Calculated properties

Compound, Symmetry, System, Functional, Remark, Result
intermetallic Pd₆NiBi, P4/mmm, -, GGA-PBEsol, -, magnetic moment 0.2 μB per atom
intermetallic TiMo₁₅, Pm3̄m, -, HSE06 hybrid DFT, -, heat of formation -0.1 eV per atom
intermetallic HfMn₂Ni₉, I4/mmm, I4/mmm order with 67% unlike pairs, PET-OMat-S (machine-learned potential), -, heat of formation -0.2 eV per atom
Hg2Mn6S7Se, P3m1, -, GGA-PBEsol, not the ground state, heat of formation -0.3 eV per atom
MgSn3N, Pm-3m, -, GGA-PBEsol, -, lowest zone-center optical phonon frequency (negative if imaginary) -112.2 cm-1
PtSn₄S₁₀ (platinum tin sulfide), P3̄m1, -, r²SCAN+rVV10, doubtful: it includes the strain energy of another functional's geometry, heat of formation -0.6 eV per atom
anti-CdCl2-type yttrium hypocarbide, -, +2.25% shear strain between [11-20] and [0001], DFT-LDA, -, DOS within ~0.2 eV of EF 0.962 states/eV per atom; average electron speed at the Fermi level 2.189 10⁵ m/s
In₂Se (diindium selenide), C2/m, -, r2SCAN meta-GGA, doubtful: it includes the strain energy of another functional's geometry, E − E(Pnnm) -53.39 meV/atom
intermetallic Y₃Ni₂Ag₃, P6̄2m, -1% biaxial strain in the (0001) plane, MS1, -, calculated band gap 0.0 eV
Sr₂RuRhO₆ (strontium ruthenium rhodium oxide), R3̄, -, HSEsol, -, magnetic moment 0.3 μB per atom
ScGaBr6, Fm-3m, -, LAK, doubtful, hole effective mass mh* harmonically averaged over directions 1.108 mₑ
intermetallic Pt₈Sn, I4/mmm, -0.8% biaxial strain in the (110) plane, GGA-PBEsol, -, DOS within ~0.2 eV of EF 0.986 states/eV per atom; elastic strain energy 1.634 meV/atom; ⟨σ∥⟩ (tension positive) -1.980 GPa